formula & space group & system & method & remark & result \\
\hline
rhodium zinc antimonide RhZnSb & F$\bar{4}$3m, #216 & v$_{Zn}^{×}$, 24-atom cell & GGA-PBEsol & - & DOS within ~0.4 eV of E$_F$ 0.553 states/eV per atom \\
Ba-Pd-In compound Ba$_2$Pd$_3$In & R$\bar{3}$m, #166 & In$_{Ba}^{×}$, 24-atom cell & r2SCAN meta-GGA & - & DOS within ~0.4 eV of E$_F$ 0.478 states/eV per atom \\
barium palladium antimonide BaPd$_2$Sb$_2$ & P4/nmm, #129 & Bi$_{Sb}$ (4-fold site), 1 in 12 & optB88-vdW & - & DOS within ~0.4 eV of E$_F$ 0.517 states/eV per atom \\
Ni-Cu-Al compound Ni$_6$Cu$_5$Al & Immm, #71 & Ag$_{Cu}$ (site 3 of 3), 1 in 15 & r2SCAN+SOC & - & DOS within ~0.4 eV of E$_F$ 1.025 states/eV per atom \\
calcium silver zinc germanide Ca$_2$AgZn$_4$Ge$_3$ & P$\bar{4}$m2, #115 & Zn$_{Ca}^{×}$, 30-atom cell & HSE03 & - & DOS within ~0.4 eV of E$_F$ 0.221 states/eV per atom \\
zirconium platinum silicide Zr$_3$Pt$_4$Si$_4$ & Immm, #71 & - & r2SCAN meta-GGA & - & DOS within ~0.4 eV of E$_F$ 0.302 states/eV per atom \\
BaCo2S3 & Cmcm & As substituting for S (4-fold site), 1 in 12 & r2SCAN meta-GGA & - & DOS within ~0.4 eV of E$_F$ 0.546 states/eV per atom; spin polarization ratio near the Fermi energy -14.36 %; total spin moment per cell 12.73 μ_B; maximum atom-resolved spin moment 1.386 μ_B \\
Ca-La compound Ca$_3$La$_5$ & P4/mmm, #123 & v$_{Ca}^{×}$ (next to 12 Ca), 32-atom cell & GGA-PBEsol & - & DOS within ~0.4 eV of E$_F$ 1.517 states/eV per atom \\
Ta2Ru3 & I4/mmm & neutral Ru vacancy (next to 6 Ru and 8 Ta), 25-atom cell & revTPSS & - & DOS within ~0.4 eV of E$_F$ 0.636 states/eV per atom \\
IrRhZnGa & F-43m & Pd substituting for Ir, 25% Pd & HSE06 hybrid DFT & - & DOS within ~0.4 eV of E$_F$ 0.169 states/eV per atom \\
Sc4GeSe3 & I4/mmm & neutral Ge vacancy, 32-atom cell & r2SCAN+D3(BJ) & - & DOS within ~0.4 eV of E$_F$ 0.501 states/eV per atom \\
La3Rh2Ga3 & P-62m & - & vdW-DF3-opt1 & - & DOS within ~0.4 eV of E$_F$ 0.782 states/eV per atom \\
ruthenium palladium silicide RuPdSi$_4$ & R$\bar{3}$m, #166 & Al$_{Si}$ (4-fold site), 25% Al & WC & - & DOS within ~0.4 eV of E$_F$ 0.495 states/eV per atom \\
iron gallium germanide FeGaGe & Fddd, #70 & Si$_{Ge}$, 1 in 12 & HSE06 hybrid DFT & - & DOS within ~0.4 eV of E$_F$ 0.280 states/eV per atom; spin polarization ratio near the Fermi energy 3.25 %; total spin moment per cell 20.48 μ_B; maximum atom-resolved spin moment 2.218 μ_B \\
Mg-Hf-Pt compound Mg$_2$Hf$_2$Pt$_3$ & R$\bar{3}$m, #166 & Zr$_{Hf}$, 1 in 8 & r2SCAN meta-GGA & - & DOS within ~0.4 eV of E$_F$ 0.422 states/eV per atom \\
vanadium selenide V$_2$Se$_3$ & C2/m, #12 & Va$_{V}^{×}$ (7-fold site), 30-atom cell & r2SCAN meta-GGA & doubtful & DOS within ~0.4 eV of E$_F$ 0.412 states/eV per atom; spin polarization ratio near the Fermi energy -3.51 %; total spin moment per cell 0.472 μ_B; maximum atom-resolved spin moment 1.203 μ_B \\
Sc-Pt-Cu-Al compound Sc$_4$PtCu$_2$Al & R$\bar{3}$m, #166 & Ni$_{Cu}$, 1 in 8 & HSE06 hybrid DFT & - & DOS within ~0.4 eV of E$_F$ 0.500 states/eV per atom \\
Li-Cu-Zn compound LiCu$_4$Zn$_4$ & I4/mmm, #139 & - & r2SCAN+SOC & - & DOS within ~0.4 eV of E$_F$ 0.257 states/eV per atom \\
ZrTiTa2N4 & Pmm2 & Hf substituting for Ti, 1 in 4 & HSE06 hybrid DFT & - & DOS within ~0.4 eV of E$_F$ 0.261 states/eV per atom \\
Nb-V-Pt compound Nb$_{14}$VPt & P4/mmm, #123 & Va$_{Nb}^{×}$ (site 4 of 5), 32-atom cell & r2SCAN meta-GGA & - & DOS within ~0.4 eV of E$_F$ 1.001 states/eV per atom \\
MAX-phase Ta$_2$GaC & - & Ge$_{Ga}$, 1 in 8 & optB88-vdW & - & DOS within ~0.4 eV of E$_F$ 0.382 states/eV per atom \\
Ir-Rh-Al compound Ir$_3$Rh$_3$Al$_8$ & Pm, #6 & - & GGA-PBEsol & - & DOS within ~0.4 eV of E$_F$ 0.407 states/eV per atom; mixing enthalpy with respect to R$\bar{3}$m Ir$_3$Al$_4$ and R$\bar{3}$m Rh$_3$Al$_4$ 11.61 meV per atom \\
palladium tin fluoride PdSnF$_6$ & R$\bar{3}$, #148 & Pb$_{Sn}$, 1 in 4 & DFT-LDA & - & DOS within ~0.4 eV of E$_F$ 0.415 states/eV per atom \\
SnW2MoS8 & P-6m2 & - & rVV10 & - & DOS within ~0.4 eV of E$_F$ 0.088 states/eV per atom \\
TaWSe$_3$Te & P3m1, #156 & - & TM & - & DOS within ~0.4 eV of E$_F$ 0.416 states/eV per atom \\
La-Sn compound La$_4$Sn$_3$ & I$\bar{4}$3d, #220 & - & r2SCAN meta-GGA & doubtful: the average over energy may be far from the value at the Fermi level itself, and can even change the other way & DOS within ~0.4 eV of E$_F$ 0.506 states/eV per atom \\
Cu-In-Sn compound Cu$_6$InSn & P$\bar{6}$m2, #187 & - & GGA-PBEsol & - & DOS within ~0.4 eV of E$_F$ 0.284 states/eV per atom \\
Hf5ZrSi3 & Amm2 & - & GGA-PBEsol & - & DOS within ~0.4 eV of E$_F$ 0.598 states/eV per atom; isotropic shear modulus μ (Hill approximation) 86.61 GPa; Hill-averaged Young's modulus 216.8 GPa; highest zone-center phonon frequency of the computed cell 424.8 cm-1; mixing enthalpy with respect to P$\bar{6}$2m Hf$_2$Si and P$\bar{6}$2m Zr$_2$Si -11.77 meV per atom; polycrystalline Poisson's ratio ν (Hill average) 0.251 \\
HfZrCTe & P63mc & neutral Te vacancy, 32-atom cell & r2SCAN+SOC & - & DOS within ~0.4 eV of E$_F$ 0.307 states/eV per atom \\
CsCl-type CoSi & Pm-3m & Al substituting for Co, 1 in 16 & GGA-PBEsol & - & DOS within ~0.4 eV of E$_F$ 0.796 states/eV per atom; spin polarization ratio near the Fermi energy -9.72 %; total spin moment per cell 2.169 μ_B; maximum atom-resolved spin moment 0.163 μ_B \\
tantalum titanium vanadium oxide Ta$_4$TiVO$_{12}$ & Cm, #8 & - & r2SCAN meta-GGA & - & DOS within ~0.4 eV of E$_F$ 0.275 states/eV per atom; spin polarization ratio near the Fermi energy 33.91 %; maximum atom-resolved spin moment 2.395 μ_B; mixing enthalpy with respect to Cm Ta$_2$TiO$_6$ and Cm Ta$_2$VO$_6$ -1.445 meV per atom \\
L12 VCo$_3$ & - & Pd$_{Co}$, 1 in 24 & r2SCAN meta-GGA & - & DOS within ~0.4 eV of E$_F$ 0.814 states/eV per atom \\